Computed values

An F atom (in CHF2; bonded to C; one of 2 alike) of reacted CF2 (turned into CHF2 (with H from the slab, on O)) on 4H-SiC(0001) with a monolayer of OH (one on each top Si site) (adsorption density 1.02 nm⁻²) was studied in HSE06 ΔSCF on r²SCAN+rVV10 geometries (remark: not checked against measurements; an idealized termination; other products may be lower), where its F 1s core-level shift (CLS) from the line of F bound to C in gas-phase CF2 equals -3.61 eV.
An F atom (in F6Mo; bonded to Mo; accepting an H bond from O; one of 5 alike) of reacted MoF6 (split into F5Mo (on Ge) and F (on Si)) on Si0.5Ge0.5(100) surface with OH bound to the Si atom and H to the Ge atom of each dimer, on alternating sides of the row (adsorption density 0.82 nm⁻²) was studied in r²SCAN ΔSCF on r²SCAN+rVV10 geometries (remark: not checked against measurements; one random arrangement of the alloy; other products may be lower; less sure, as electrons probably drifted into a level that the hole pulls down), where its F 1s core-level shift (CLS) from the line of F bound to Mo in gas-phase MoF6 equals -4.26 eV and its screening contribution to the F 1s binding energy shift with respect to F bound to Mo in gaseous MoF6 equals -2.49 eV.
Within r²SCAN ΔSCF on r²SCAN+rVV10 geometries, an F atom (bonded to N of the surface) of reacted ClF3 (split into ClF2 (with no bond to the surface) and F (on N)) on Si3N4(0001) (β phase, NH2: 6.0 nm⁻², NH: 6.0 nm⁻²) (adsorption density 0.67 nm⁻²) (remark: not checked against measurements; other products may be lower; less sure, as electrons probably drifted into a level that the hole pulls down) is found to have a F 1s chemical shift referenced to gas-phase ClF3, mean of 3 F bonded to Cl of -2.39 eV and a core-hole screening (final-state) term of the F 1s shift relative to F bonded to Cl in gaseous ClF3, a 3-atom average of -1.73 eV.
Within HSE06 ΔSCF on r²SCAN+rVV10 geometries, an F atom (in ClF; bonded to Cl, and to Hf of the surface) of reacted ClF3 (split into ClF2 (on Hf) and F (on Hf)) on amorphous HfO2 bearing 6.7 fluorine atoms per square nanometer (adsorption density 0.84 nm⁻²) (remark: not checked against measurements; one small patch, and a learned potential made the glass; the surface is metastable, as it has a lower form; other products may be lower; less sure, as electrons probably drifted into a level that the hole pulls down) is found to have a F 1s chemical shift referenced to gas-phase ClF3, mean of 3 F bonded to Cl of -2.16 eV.
Within PBEsol ΔSCF on r²SCAN geometries, F on O's site next to N on O's site in hexagonal La2O3 [P-3m1] (charge 0, on the O site with 6 La at 2.73 Å and the O site with 4 La at 2.37 to 2.45 Å, atom: F with 6 La at 2.75 to 2.87 Å, 5 O at 3.03 to 3.08 Å and 1 N at 3.18 Å, part of the defect) (remark: such values missed their lab check, which had only other elements) is found to have a F 1s core-level binding energy shift relative to substitutional F on the O site in charge state +1 of -0.16 eV.
Within PBEsol ΔSCF on r²SCAN+rVV10 geometries, an F atom (in F4W; bonded to W, and to Zr of the surface; F-W 2.18 Å, F-surface Zr 2.10 Å) of the adsorbed product of the step WF5* → WF4* + F* (earlier: WF6 dissociates at its bond to F) on pristine monoclinic ZrO2(-111) (adsorption density 0.75 nm⁻²) (remark: not checked against measurements; the product may have lower forms) is found to have a F 1s core-level shift (CLS) from the line of F bound to W in gas-phase WF6 of -3.57 eV.
Within PBEsol ΔSCF on r²SCAN+rVV10 geometries, an F atom (in HF, which has no bond to the surface; bonded to H; donating an H bond to O) of reacted ClF3 (split into Cl (on Ti), 2 × F (on Ti) and HF (with H from the slab, with no bond to the surface)) on (111) surface of TiN with a full oxygen overlayer where the next nitrogen layer would lie and hydrogen on every third oxygen atom (adsorption density 1.08 nm⁻²) (remark: not checked against measurements; an idealized termination; other products may be lower) is found to have a ΔEB(F 1s) + Φ(adsorbate-free surface), relative to the average over 3 F bonded to Cl in gaseous ClF3 of -4.19 eV.